Simulation summary

Task: estimate the ωB97M-V/SMD//B3LYP-D4 result for Ta–O bond cleavage in TaO(OH)2-OTaO(OH)2 (a cluster model of Ta2O5) by HF2⁻ in aqueous solution (3 additional explicit H₂O, etchant at 1 mol L⁻¹, path starting with binding of the new group at the metal center) (remark: this method missed its lab check; includes the metal's uptake of water; the metal may hold too few waters; forms with a further bridge, which can be much lower, were left out).
Answer: electronic energy of the third intermediate relative to the separated reactants (with the bond whole and a new group other than water on the metal) -241.8 kJ/mol, electronic energy of the fourth transition state relative to the separated reactants (2 H transfers) -178.9 kJ/mol, electronic energy of the fourth intermediate relative to the separated reactants (with the bond whole and a new group other than water on the metal) -218.2 kJ/mol and electronic energy of the fifth transition state relative to the separated reactants (Ta-O breaks) -176.9 kJ/mol

Q: What does ωB97M-V/SMD//B3LYP-D4 give for the aqueous cleavage of the Si-N bond of Si(NH2)2-NH in the ring Si(NH2)2NH(SiH2NH)3 (a cluster model of silicon nitride) by HF with H3O⁺ (3 further explicit waters, etchant at 1 mol/L, its parts already together, associative path) (remark: this method missed its lab check)?
A: The electronic energy of the third intermediate relative to the separated reactants (adduct) is -168.4 kJ/mol, the electronic energy of the fourth transition state relative to the separated reactants (Si-F forms) is -131.9 kJ/mol, the electronic energy of the fourth intermediate relative to the separated reactants (adduct) is -226.5 kJ/mol, the electronic energy of the fifth transition state relative to the separated reactants (Si-N breaks) is -177.3 kJ/mol and the electronic energy of the product complex relative to the separated reactants is -231.8 kJ/mol.

Task: estimate the ωB97M-V/SMD//B3LYP-D4 result for Sc–O bond cleavage in ScF2(H2O)-OSc(OH)2(H2O) (a cluster model of Sc2O3) by HF2⁻ in aqueous solution (3 additional explicit H₂O, etchant at 1 mol L⁻¹, path starting with binding of the new group at the metal center) (remark: this method missed its lab check; includes the metal's uptake of water; the metal may hold too few waters; forms with a further bridge, which can be much lower, were left out).
Answer: electronic energy of the third intermediate relative to the separated reactants (with the bond whole and a new group other than water on the metal) -204.3 kJ/mol, electronic energy of the fourth transition state relative to the separated reactants (Sc-O breaks) -191.4 kJ/mol and electronic energy of the product complex relative to the separated reactants -208.5 kJ/mol

Task: estimate the ωB97M-V/SMD//B3LYP-D4 result for Sc-O bond breaking by H2O2(aq), without O-O scission, in Sc2O3 modeled as a ScF2(H2O)-OSc(OH)2(H2O) cluster (3 additional explicit H₂O, etchant at 1 mol L⁻¹, path starting with binding of the new group at the metal center) (remark: this method missed its lab check; includes the metal's uptake of water; the metal may hold too few waters; forms with a further bridge, which can be much lower, were left out).
Answer: electronic energy of the third intermediate relative to the separated reactants (with the bond whole and a new group other than water on the metal) -166.4 kJ/mol, electronic energy of the fourth transition state relative to the separated reactants (Sc-O breaks) -129.4 kJ/mol and electronic energy of the product complex relative to the separated reactants -128.8 kJ/mol

Q: What does ωB97M-V/SMD//B3LYP-D4 give for the aqueous cleavage of the Si-N bond of SiF3-N(CH3)SiH3 (a cluster model of SiCN) by HF2⁻ (3 further explicit waters, etchant at 1 mol/L, associative path) (remark: this method missed its lab check)?
A: The electronic energy of the third intermediate relative to the separated reactants (adduct) is -133.0 kJ/mol, the electronic energy of the fourth transition state relative to the separated reactants (Si-N breaks and H transfer) is -100.4 kJ/mol and the electronic energy of the product complex relative to the separated reactants is -133.5 kJ/mol.

Task: estimate the ωB97M-V/SMD//B3LYP-D4 result for the cleavage of the Ge–O bond by H3PO4 in water for the Ge(OH)3-OGe(OH)3 cluster model of GeO2 (1 additional explicit water molecule(s), etchant 1 mol/L, associative pathway) (remark: this method missed its lab check).
Answer: electronic energy of the third intermediate relative to the separated reactants (adduct) -46.8 kJ/mol, electronic energy of the fourth transition state relative to the separated reactants (Ge-O breaks) -45.6 kJ/mol and electronic energy of the product complex relative to the separated reactants -67.4 kJ/mol

Q: What does ωB97M-V/SMD//B3LYP-D4 give for the aqueous cleavage of the In-O bond of In(OH)2(H2O)-OSi(OH)3 (a cluster model of a silicate of In) by H2O2 (keeping its O-O bond) (3 further explicit waters, etchant at 1 mol/L, a path on which the metal first binds the new group) (remark: this method missed its lab check; includes the metal's uptake of water; the metal may hold too few waters; forms with a further bridge, which can be much lower, were left out)?
A: The electronic energy of the third intermediate relative to the separated reactants (with the bond whole and a new group other than water on the metal) is -79.3 kJ/mol and the electronic energy of the product complex relative to the separated reactants is -83.4 kJ/mol.